[rev-vdW-DF2] SnHg4SeTe4 (space group R3m, #160): heat of formation = -0.11 eV atom⁻¹